Computed values

Task: estimate the scalar-relativistic CCSD(T) result for a single gas-phase pair of neutral Si and Sb atoms (pair energy minus the sum of the isolated-atom energies, lowest state found) (remark: not checked against measurements; the basis may hold a barely bound electron too tightly).
Answer: pair interaction energy at an interatomic distance of 0.4 Å 2498.1 eV

Task: estimate the r2SCAN-D4//ωB97X-D3(BJ) result for the ionizing collision of an electron with a free BiOCl molecule producing BiCl + O⁺ + 2e (remark: not checked against measurements).
Answer: 0 K thermochemical threshold energy 17.18 eV

Q: What does HSE06 give for a F interstitial paired with F at the O position in low quartz (SiO2) (charge -1, spin 1/2, about C1 symmetry, nucleus: O with 2 Si at 1.60 to 1.63 Å, 1.63 Å from the atom with the most spin) (remark: this charge is never the stable one)?
A: The l = 1 component of the spin population in the atom's PAW sphere is 0.018 electrons.

Task: estimate the DD-PBE0 on HSE06 geometries result for a C interstitial in zinc-blende Si0.5Ge0.5 (an ordered alloy, charge +1, spin 1/2, about C2v symmetry, nucleus: Si with 4 Ge at 2.33 to 2.41 Å, 3.49 Å from the atom with the most spin, mean of 2 alike) (remark: sensitive to the k-mesh).
Answer: net spin within the atom's Voronoi cell 0.027 electrons

Q: What does scalar-relativistic r2SCAN give for a single gas-phase pair of neutral Y and Cs atoms (unrestricted formalism, lowest electronic state obtained)?
A: The ⟨S²⟩(R = 0.8 Å) is 0.00, the ⟨S²⟩(R = 0.9 Å) is 0.00, the ⟨S²⟩(R = 1 Å) is 2.01, the ⟨S²⟩(R = 1.1 Å) is 2.01, the ⟨S²⟩(R = 1.2 Å) is 0.00 and the ⟨S²⟩(R = 1.3 Å) is 2.01.

Task: estimate the r²SCAN result for orthorhombic PdGe (r2SCAN-relaxed structure, b < a < c).
Answer: specific Sharvin conductance, (001) plane 0.402 ×10¹⁵ S/m², specific Sharvin conductance, (100) plane 0.524 ×10¹⁵ S/m², specific Sharvin conductance, (010) plane 0.489 ×10¹⁵ S/m², specific Sharvin conductance, (110) plane 0.522 ×10¹⁵ S/m², specific Sharvin conductance, (101) plane 0.506 ×10¹⁵ S/m² and specific Sharvin conductance, (011) plane 0.481 ×10¹⁵ S/m²

Q: What does r²SCAN give for Sc-doped wurtzite GaN with Sc on 25% of cation sites ((0001) epitaxial film, biaxial strain of -3%, alloy modelled by one Ga36Sc12N48 SQS, spatially uniform P reversal passing through hexagonal BN-like layers) (remark: not checked against measurements)?
A: The switching barrier Eb is 545.4 meV per formula unit and the ΔE(reversed − initial), same dopant site occupancy is 1.4 meV per formula unit.

Q: What does r2SCAN+rVV10//rev-vdW-DF2 give for the reaction Ru(tmm)(CO)3* → Ru(CO)3* + tmm* on Ru(0001) precovered with 7.5 H per nm² (1.59 nm² cell, tmm: trimethylenemethane) (remark: the same calculation in rev-vdW-DF2 missed its lab check on clean surfaces' barriers; an adsorbed state may be short-lived; DFT didn't follow the whole path)?
A: The transition-state energy relative to the adsorbed reactant is 0.41 eV.

Q: What does r²SCAN give for interstitial hydrogen in low-density amorphous InGaZnO4 (5.24 g/cm³) (EF = E_CBM, μ = ½E(H2)) (remark: a learned potential made the glass; the activation energy is too high, to judge by measurements)?
A: The σ(E_f,min + Em,LR) over samples, q = +1 is 0.17 eV.

Q: What does optB88-vdW//rev-vdW-DF2 give for SiO adspecies on the Si termination of tetragonal WSi2(112) (remark: the same calculation in rev-vdW-DF2 missed its lab check on binding energies)?
A: The free energy of adsorption with harmonic vibrational contributions at 200 °C and 10 Pa is -1.10 eV, the free energy of adsorption with harmonic vibrational contributions at 300 °C and 10 Pa is -0.86 eV and the free energy of adsorption with harmonic vibrational contributions at 400 °C and 10 Pa is -0.61 eV.

Task: estimate the DD-PBE0 result for interstitial O in a non-crystalline In-Ga-Zn mixed oxide (In:Ga:Zn = 4:1:1 by moles of metal) (at a site where it rests at charge 0 as a peroxide ion, with O bonded to Ga at 1.94 Å, Zn at 2.11 Å, In at 2.47 Å, and O bonded to In at 2.25 Å, In at 2.29 Å, Fermi level at the conduction band minimum, against ½O2) (remark: a learned potential made the glass; not checked against measurements, and a related check on crystals missed; a single hole may be bound too weakly; one site in one model).
Answer: formation energy in charge state -1 -0.15 eV

Task: estimate the r2SCAN+rVV10//rev-vdW-DF2 result for dissociation of adsorbed CH3CH(CH3)NCCH3 into CH3C(CH3)NCCH3* and H* on Al-terminated θ-CuAl2(001) (remark: the same calculation in rev-vdW-DF2 missed its lab check).
Answer: transition-state energy relative to the adsorbed reactant 0.86 eV

Q: What does r2SCAN+rVV10 give for an unsupported 6-cation-layer HfO2 (100) slab cleaved from the antipolar Pbca phase (planes indexed in a 10.0 × 5.2 × 5.0 Å lattice, strained by -3% along both in-plane axes, bare surfaces) (remark: not checked against measurements; it may have no barrier to the lower form; only metastable; the k-mesh can miss a band edge)?
A: The bulk-referenced electron affinity (average of the two surfaces) is 3.29 eV.

Q: What does RPBE//r2SCAN+rVV10 give for the reaction Si2H6(g) → SiH3* + SiH3* (dissociative adsorption) at the two atoms of one dimer (bare Si and bare Si) on otherwise Cl-covered Si(001)-2×1 (2.36 nm² cell) (remark: r2SCAN+rVV10 missed its lab check on barriers)?
A: The transition-state energy relative to the adsorbed state is 0.82 eV, the transition-state energy relative to the separated reactants is 0.86 eV, the energy barrier of the reverse step is 2.40 eV and the overall energy barrier (largest rise from any state to a later one) is 0.86 eV.

Task: estimate the rev-vdW-DF2 result for *CH3 → *CH2 + *H on the Al/Ir-terminated IrAl(110) facet (remark: not checked against measurements).
Answer: ΔrE for separately adsorbed species -0.05 eV

Q: What does optB88-vdW//r2SCAN+rVV10 give for the reaction C5H13O2Si* + H2O → C5H14O3Si + H* at a full inhibitor layer of trimethoxy(propyl)silane (bound by Si(nPr)(OMe)3 → SiC5H13O2* + CH2O* + ½ H2; 2.0 per nm²) on pristine W(110) (1.48 nm² surface unit cell) (remark: r2SCAN+rVV10 missed its lab check on layers' densities and losses; a lower path may exist; other bonds change too; the reference surface relaxed to a lower form)?
A: The ΔE‡ (from the adsorbed state) is 1.21 eV and the transition-state energy relative to the separated reactants is 0.89 eV.

Q: What does LAK + Boltzmann transport with a constant relaxation time give for IrZr2 in I4/mcm (r2SCAN-optimized geometry) (remark: the same calculation in r2SCAN missed its lab check on Hall coefficients for a constant mean free path; the lattice has imaginary phonons at 295 K in one or more functionals; the mean Hall coefficient's sign depends on the scattering that is assumed)?
A: The 295 K ordinary Hall coeff. (low field, B along a, − for electrons, + for holes) is 3.42 ×10⁻¹⁰ m³/C, the low-field ordinary RH (295 K, H ∥ c) is -4.42 ×10⁻¹⁰ m³/C and the orientationally averaged weak-field ordinary Hall coefficient at 295 K is 0.807 ×10⁻¹⁰ m³/C.

Q: What does HSE06 + Boltzmann transport with a constant relaxation time give for NiAsSe in P213 (r2SCAN-optimized geometry) (remark: the same calculation in r2SCAN missed its lab check on Hall coefficients for a constant mean free path; the mean Hall coefficient's sign depends on the scattering that is assumed)?
A: The 295 K ordinary Hall coeff. (low field, − for electrons, + for holes) is -1.95 ×10⁻¹⁰ m³/C.

Task: estimate the a collision-limit estimate on PBE0-D3(BJ) result for the gas-phase reaction Pb(OH)4 → Pb(OH)3 + OH (remark: not checked against measurements).
Answer: log10 of an upper bound on the high-pressure rate constant in s⁻¹ at 200 °C -7.2, log10 of an upper bound on the high-pressure rate constant in s⁻¹ at 300 °C -2.8 and log10 of an upper bound on the high-pressure rate constant in s⁻¹ at 400 °C 0.3

Q: What does HSE06 ΔSCF on r2SCAN geometries give for interstitial O paired with interstitial O in β-Ga2O3 in C2/m (charge +2, on the O site with 3 Ga at 1.84 to 1.94 Å, atom: Ga with 4 O at 1.79 to 2.08 Å, 2.6 Å from the defect) (remark: such values missed their lab check, which had only other elements)?
A: The Ga 2p binding energy shift with respect to the corresponding site in the pristine bulk is 1.42 eV and the Ga 2p BE shift referenced to the mean over Ga sites in the pristine host is 1.46 eV.

Task: estimate the r2SCAN-D4//PBE0-D3(BJ) result for the gas-phase reaction PtCl4 → PtCl3 + Cl (remark: not checked against measurements; the functionals disagree widely).
Answer: BDE at 298 K 220.6 kJ/mol

Task: estimate the transition-state theory on HSE06-D3(BJ)//r2SCAN+rVV10 result for the reaction N-H* + HfCp2Cl2 → N-Hf(C5H5)2Cl* + HCl (HfCp2Cl2 = dichlorobis(cyclopentadienyl)hafnium) on amorphous Si3N4 film surface with NH2 and NH site densities of 4.3 and 4.3 nm⁻², respectively (1.16 nm² supercell, gas pressure 10 Pa) (remark: r2SCAN+rVV10 missed its lab check on sticking probabilities; its edge-sharing tetrahedra may be unusually reactive; one patch of a glass that a learned potential made; the adsorbed and transition states count from slightly different forms of the surface; the slab has a lower form).
Answer: activation energy of the reaction from the adsorbed state, from the local Arrhenius slope at 250 °C 0.84 eV and base-10 logarithm of the unimolecular rate constant from the adsorbed state in s⁻¹ at 250 °C 3.4

Q: What does optB88-vdW//rev-vdW-DF2 give for V2P in Pnma (remark: not checked against measurements)?
A: The E_form (from solid V and black phosphorus) is -0.76 eV per atom.

Task: estimate the LDA result for CaHfO3 in its perovskite form (P21/c film in (111) orientation, strained -2% along both in-plane directions, a ≤ b ≤ c in the pseudocubic basis) (remark: the same calculation in r2SCAN+rVV10 missed its lab check; r2SCAN+rVV10 missed a lab check of how strain shifts anatase's soft mode).
Answer: soft-mode wavenumber along a 89 cm-1, soft-mode frequency (E ∥ b) 197 cm-1, soft-mode frequency along the c axis 197 cm-1, soft-mode fraction of the ionic dielectric constant along a 0.23, soft-mode dielectric strength normalised to the sum over all polar phonons (E ∥ b) 0.14 and soft-mode fraction of the ionic dielectric constant along c 0.14